First-principles data

Calculations on a freestanding (001)-oriented film of θ-phase Al2O3 (C2/m, 6 cation layers thick) (Miller indices referred to a 11.8 × 2.9 × 5.6 Å cell, 2×1 surface cell, 3 H2O adsorbed per 34 Å² cell on each surface) with r2SCAN+rVV10 (remark: not checked against measurements) yield a total energy referenced to the bulk alpha phase (corundum structure, R-3c) and isolated H2O molecules (T = 0 K) of -6.6 meV per cation and an energy of the crystal that it was cut from relative to the bulk α (corundum, R-3c) phase of 76.9 meV per cation.
With PBE0-D3(BJ)//ωB97X-D3(BJ), we obtain for the appearance of I⁺ from gaseous SnFI3 under electron impact (co-products: SnFI2 + 2 e⁻) (remark: not checked against measurements) a thermochemical onset at 0 K of 12.67 eV.